DFT results

## monoclinic Ge4NiPt [P2/m], 1 + 1 superlattice
DFT (LDA) results
remark: doubtful: it includes the strain energy of another functional's geometry
heat of formation: -0.28 eV atom⁻¹

## orthorhombic SiTa [Pnma]
DFT-PBEsol results
heat of formation: -0.47 eV atom⁻¹

## Sr4BiSbBr2 [P2/m], 1 + 1 superlattice
PET-OMat-S (machine-learned potential) results
heat of formation: -1.44 eV atom⁻¹

## Ni2ZrTi [P-1], 4 + 4 superlattice
optB88-vdW results
remark: doubtful: it includes the strain energy of another functional's geometry
heat of formation: -0.44 eV atom⁻¹

## trigonal ordered Mo0.5W0.5Al5 [P321], 2 + 2 superlattice
DFT-HSE06 results
heat of formation: -0.23 eV atom⁻¹

## monoclinic CaPZn [C2/m]
DFT-r2SCAN results
heat of formation: -0.89 eV atom⁻¹

## monoclinic AgMgSr2 [P21/m]
DFT-PBEsol results
heat of formation: -0.14 eV atom⁻¹

## hexagonal Co3Ni4Ru3Y2 [P6/mmm], 2 + 2 superlattice
DFT-PBEsol results
heat of formation: -0.11 eV atom⁻¹

## monoclinic Ag6HgInMg4 [P21/m], 2 + 2 superlattice
DFT-r2SCAN results
heat of formation: -0.15 eV atom⁻¹

## tetragonal BaCoGa2Mg [P4/mmm]
WC results
remark: doubtful: it includes the strain energy of another functional's geometry
heat of formation: -0.32 eV atom⁻¹

## monoclinic CuInPd3 [C2/c]
r²SCAN-L results
remark: doubtful: it includes the strain energy of another functional's geometry
heat of formation: -0.34 eV atom⁻¹

## monoclinic HfO4Ta [P2/m]
rev-vdW-DF2 results
heat of formation: -2.94 eV atom⁻¹

## tetragonal Ag2AlGaS4 [I-4], 1 + 1 superlattice
WC results
remark: doubtful: it includes the strain energy of another functional's geometry
heat of formation: -0.64 eV atom⁻¹

## orthorhombic Pd4Si [Cmmm]
LAK results
remark: doubtful: it includes the strain energy of another functional's geometry
heat of formation: -0.40 eV atom⁻¹

## Hf2Zr2MnFe3 [P4mm], 2 + 2 superlattice
MACE-MPA-0 (machine-learned potential) results
heat of formation: -0.23 eV atom⁻¹

## β-molybdenum diboride
DFT-PBEsol results
heat of formation: -0.49 eV atom⁻¹
expt.: MoB2 (hexagonal, P6/mmm): formation enthalpy = -96.2 kJ/mol (298 K)